{"formula": "Sn6SiO8", "sg": "F-43m", "xc": "an independent-particle absorption spectrum (r2SCAN+rVV10, shifted to HSE06's gap)", "birefringence at 589 nm": 0.000, "refractive index at a wavelength of 589 nm": 2.42, "theoretical absorption onset relative to the band gap [eV]": 0.57}
{"formula": "CsBr4Cl", "sg": "P21/m", "xc": "an independent-particle absorption spectrum (r2SCAN+rVV10, shifted to HSE06's gap)", "birefringence at 589 nm": 0.915, "refractive index at a wavelength of 589 nm": 2.25, "theoretical absorption onset relative to the band gap [eV]": 0.43}
{"formula": "Ca4AsCl5", "sg": "R-3m", "xc": "an independent-particle absorption spectrum (r2SCAN, shifted to HSE06's gap)", "birefringence at 589 nm": 0.017, "refractive index at a wavelength of 589 nm": 2.00, "theoretical absorption onset relative to the band gap [eV]": 0.00}
{"formula": "GaSe", "sg": "C2/m", "xc": "an independent-particle absorption spectrum (r2SCAN+rVV10, shifted to HSE06's gap)", "birefringence at 589 nm": 0.123, "refractive index at a wavelength of 589 nm": 2.94, "theoretical absorption onset relative to the band gap [eV]": 0.18, "experiment": "GaSe (phase not stated): size of the birefringence = 0.376 (at 10600 nm), refractive index = 3 (at 514 nm)"}
{"formula": "BaBeS2", "sg": "I-4m2", "xc": "an independent-particle absorption spectrum (r2SCAN+rVV10, shifted to HSE06's gap)", "birefringence at 589 nm": 0.049, "refractive index at a wavelength of 589 nm": 2.50, "theoretical absorption onset relative to the band gap [eV]": 0.03}
{"formula": "K2CuGaP2", "sg": "Pmmn", "xc": "an independent-particle absorption spectrum (r2SCAN+rVV10, shifted to HSE06's gap)", "birefringence at 589 nm": 1.536, "refractive index at a wavelength of 589 nm": 3.39, "theoretical absorption onset relative to the band gap [eV]": 0.08}
{"formula": "β-SbO2", "sg": "C2/c", "xc": "an independent-particle absorption spectrum (r2SCAN, shifted to HSE06's gap)", "birefringence at 589 nm": 0.138, "refractive index at a wavelength of 589 nm": 2.20, "theoretical absorption onset relative to the band gap [eV]": 0.49, "experiment": "SbO2 (phase not stated): refractive index = 2 (at 589 nm, 298 K)"}
{"formula": "BaHfN2", "sg": "P4/nmm", "xc": "an independent-particle absorption spectrum (r2SCAN, shifted to HSE06's gap)", "birefringence at 589 nm": 0.066, "refractive index at a wavelength of 589 nm": 2.69, "theoretical absorption onset relative to the band gap [eV]": 0.04}
{"formula": "BaTeI", "sg": "P21/c", "xc": "an independent-particle absorption spectrum (r2SCAN+rVV10, shifted to HSE06's gap)", "birefringence at 589 nm": 0.317, "refractive index at a wavelength of 589 nm": 2.46, "theoretical absorption onset relative to the band gap [eV]": 0.45}
{"formula": "KScSe2", "sg": "R-3m", "case": "gap: own, wavelength: 589, thickness: 500", "xc": "r2SCAN+rVV10", "birefringence at 589 nm": 0.473}
{"formula": "Ag3I5", "sg": "C2", "xc": "an independent-particle absorption spectrum (r2SCAN+rVV10, shifted to HSE06's gap)", "birefringence at 589 nm": 2.098, "theoretical absorption onset relative to the band gap [eV]": 0.01}
{"formula": "Al4Si4C7", "sg": "R-3m", "xc": "an independent-particle absorption spectrum (r2SCAN+rVV10, shifted to HSE06's gap)", "birefringence at 589 nm": 0.174, "refractive index at a wavelength of 589 nm": 2.67, "theoretical absorption onset relative to the band gap [eV]": 1.86}
{"formula": "BaPdS2", "sg": "Cmcm", "xc": "an independent-particle absorption spectrum (r2SCAN+rVV10, shifted to HSE06's gap)", "birefringence at 589 nm": 0.997, "refractive index at a wavelength of 589 nm": 3.00, "theoretical absorption onset relative to the band gap [eV]": 0.68}
{"formula": "Sc2MoO6", "sg": "P-31m", "xc": "an independent-particle absorption spectrum (r2SCAN+rVV10, shifted to HSE06's gap)", "birefringence at 589 nm": 0.157, "refractive index at a wavelength of 589 nm": 2.66, "theoretical absorption onset relative to the band gap [eV]": 0.05}
{"formula": "Cs2SnO2", "sg": "P212121", "xc": "an independent-particle absorption spectrum (r2SCAN+rVV10, shifted to HSE06's gap)", "birefringence at 589 nm": 0.087, "refractive index at a wavelength of 589 nm": 2.10, "theoretical absorption onset relative to the band gap [eV]": 0.01}
{"formula": "Ba2HfSnO6", "sg": "Fm-3m", "xc": "an independent-particle absorption spectrum (r2SCAN, shifted to HSE06's gap)", "birefringence at 589 nm": 0.000, "refractive index at a wavelength of 589 nm": 2.02, "theoretical absorption onset relative to the band gap [eV]": 0.38}